B3LYP-D4/C-PCM run on third transition state in the aqueous cleavage of the Si-N bond of Si(SiH3)(NH2)2-NHSiH3 (a cluster model of silicon-rich nitride) by H3PO4, 3 further explicit waters, etchant at 1 mol/L, associative path; at this point: 3 H transfers finished: Si(central)–N(leaving) bond length = 1.804 Å, magnitude of the unstable-mode frequency = 685 cm^-1
B3LYP-D4/C-PCM run on second transition state in the aqueous cleavage of the Si-N bond of Si(NHSiH3)2F-NHSiH3 (a cluster model of silicon nitride) by water (helped by ethylenediamine), 3 further explicit waters, etchant at 1 mol/L, associative path; at this point: H transfer finished: Si(central)–N(leaving) bond length = 1.739 Å, magnitude of the unstable-mode frequency = 376 cm^-1
B3LYP-D4/C-PCM run on the fourth intermediate in the aqueous cleavage of the Si-N bond of Si(NH2)2F-NHSiH3 (a cluster model of silicon nitride) by water, 3 further explicit waters, in pure water, associative path; at this point: adduct finished: Si(central)–N(leaving) bond length = 1.997 Å, Si-O bond length (entering group) = 1.599 Å, bond angle between the newly attached and departing groups = 93 degrees
B3LYP-D4/C-PCM run on third intermediate in the aqueous cleavage of the Si-N bond of Si(NH2)3-NHSiH3 (a cluster model of silicon nitride) by water (helped by H2SO4), 3 further explicit waters, etchant at 1 mol/L, its parts already together, associative path; at this point: adduct finished: Si(central)–N(leaving) bond length = 1.710 Å, Si-O bond length (entering group) = 1.639 Å, bond angle between the newly attached and departing groups = 125 degrees
ωB97X-D3(BJ) run on the reactant complex of the gas-phase reaction C6H5NH2 + Si(OCH3)(OSiH3)3 → CH3OH + Si(OSiH3)3(NHC6H5), singlet; second reactant: a molecular model of a methoxy group; surface modeled: silica finished: r_Si–N (bond formed during the reaction) = 3.33 Å, MBO of the Si–N bond that forms in the reaction = 0.03
B3LYP-D4/C-PCM run on fourth intermediate in the aqueous cleavage of the Si-N bond of SiF3-NHSiH3 (a cluster model of silicon nitride) by water (helped by H2SO4), 3 further explicit waters, etchant at 1 mol/L, its parts already together, associative path; at this point: adduct finished: Si(central)–N(leaving) bond length = 1.964 Å
B3LYP-D4/C-PCM run on SiCN model cluster Si(CH₃)₃-NHSiH₃ at the first transition state of its silicon–nitrogen bond cleavage by HF in aqueous medium, 3 further explicit waters, etchant at 1 mol/L, associative path; at this point: Si-F forms finished: Si(central)–N(leaving) bond length = 1.941 Å, magnitude of the unstable-mode frequency = 75 cm^-1, Si-F distance (forming bond) = 2.635 Å, attack angle relative to the bond to the leaving group = 178 degrees
B3LYP-D4/C-PCM run on aqueous Si(OH)F2-NHSiH3, before any attack on the bond shown by the dash finished: Si(central)–N(leaving) bond length = 1.676 Å
B3LYP-D4/C-PCM run on intermediate in the aqueous cleavage of the Si-N bond of Si(NHSiH3)2(OH)-NHSiH3 (a cluster model of silicon nitride) by NH3, 3 further explicit waters, etchant at 1 mol/L, associative path; at this point: adduct finished: Si(central)–N(leaving) bond length = 2.080 Å
B3LYP-D4/C-PCM run on third intermediate in the aqueous cleavage of the Si-N bond of Si(NH2)2F-NH2 (a cluster model of silicon nitride) by acid hydrolysis with H3O⁺, 3 further explicit waters, etchant at 1 mol/L, associative path; at this point: adduct finished: Si(central)–N(leaving) bond length = 1.993 Å, Si-O bond length (entering group) = 1.712 Å, bond angle between the newly attached and departing groups = 85 degrees
B3LYP-D4/C-PCM run on fifth intermediate in the aqueous cleavage of the Si-N bond of Si(NH2)2(OH)-NHSiH3 (a cluster model of silicon nitride) by H2SO4, 3 further explicit waters, etchant at 1 mol/L, its parts already together, associative path; at this point: adduct finished: Si(central)–N(leaving) bond length = 1.972 Å
B3LYP-D4/C-PCM run on second transition state in the aqueous cleavage of the Si-N bond of Si(NH2)2-NH in the ring Si(NH2)2NH(SiH2NH) (a cluster model of silicon nitride) by OH⁻, 3 further explicit waters, etchant at 1 mol/L, associative path; at this point: Si-N breaks and H transfer finished: Si(central)–N(leaving) bond length = 2.081 Å, magnitude of the unstable-mode frequency = 1037 cm^-1